We ran r²SCAN on Co2FeGa3 in P4/mmm and found that its fractional change in magnetic moment per fractional change in volume is 2.22 and its bulk modulus of elasticity is 153 GPa. We ran r²SCAN on Pt2Sn3Y3 in P-62m and found that its electric field gradient Vzz at Y is 6.40 ×10²¹ V/m², its asymmetry parameter of the electric field gradient at Y is 0.52, its electric field gradient Vzz at Sn is -10.2 ×10²¹ V/m² and its asymmetry parameter of the electric field gradient at Sn is 0.50. When Cl9Cs3CuMn2 in C2/m is calculated with r2SCAN+U+rVV10, the average Bader volume of Cs is 33.5 Å^3, the average Bader volume of Cu is 11.1 Å^3, the average Bader volume of Mn is 11.2 Å^3 and the average Bader volume of Cl is 27.7 Å^3. We ran r²SCAN on Hf3Rh3Ti2 in P63/mcm and found that its hafnium 5d density of states at the Fermi energy per eV per hafnium atom is 0.84, its titanium 3d density of states at the Fermi energy per eV per titanium atom is 1.22 and its rhodium 4d density of states at the Fermi energy per eV per rhodium atom is 0.21. When Sc5RhZn4 in P4/mmm is calculated with r²SCAN, the distance between the nearest scandium and rhodium atoms is 2.80 Å and the distance between the nearest scandium and zinc atoms is 2.87 Å. When BaGe2S5 in Fd-3m is calculated with r2SCAN+rVV10, the average Bader volume of Ba is 28.4 Å^3, the average Bader volume of Ge is 12.4 Å^3 and the average Bader volume of S is 31.0 Å^3. We ran r²SCAN on Co2FeMn in Imm2 and found that its Mn magnetic moment is 3.36 Bohr magnetons and its Fe magnetic moment is 3.01 Bohr magnetons. We ran r²SCAN on F10Hf2Sr in C2/c and found that its average Bader volume of Sr is 17.4 Å^3, its average Bader volume of Hf is 9.6 Å^3 and its average Bader volume of F is 15.2 Å^3.